Simulation summary

1. C3H3ClN2O3 (space group P21/m): rVV10 enthalpy of formation -0.17 eV atom⁻¹
2. ScPd5In2 (space group I4/mmm, No. 139): PET-OMat-S (machine-learned potential) enthalpy of formation -0.65 eV atom⁻¹
3. Na4HgP2 (space group R-3m): r²SCAN enthalpy of formation -0.47 eV atom⁻¹
4. Mn3FeSn2F12 (space group C2, No. 5): r2SCAN+rVV10 enthalpy of formation -2.60 eV atom⁻¹